DFT results

At the PBE level, a (11-20) slab of lanthanum gold oxide (LaAuO2) (R-3m) (d_slab = 5.8 Å) shows an EA of 1.89 eV.